Simulation summary

PBEsol gives CdS2Sn [R-3m] an incompressibility of 72 GPa.
r2SCAN gives F6VZr [Fm-3m] an incompressibility of 85 GPa.
SevenNet-l3i5 (machine-learned potential) predicts that TaNbN2 [P4/mmm] has an incompressibility of 321 GPa.
SevenNet-l3i5 (machine-learned potential) predicts that AuCs2O4 [I4/mmm] has an incompressibility of 38 GPa.
PET-OMAD-S (machine-learned potential) predicts that InPb4PdY2 [P4/mmm] has an incompressibility of 62 GPa.
PET-OMat-S+D3(BJ) (machine-learned potential) gives Lu2S4Zn [Fd-3m] an incompressibility of 75 GPa.
PET-OMat-S (machine-learned potential) gives ZrHfN2 [Pmmn] an incompressibility of 238 GPa.
PBE gives InP (indium phosphide) an incompressibility of 59 GPa. In the lab, it shows a bulk modulus of 72.5 GPa.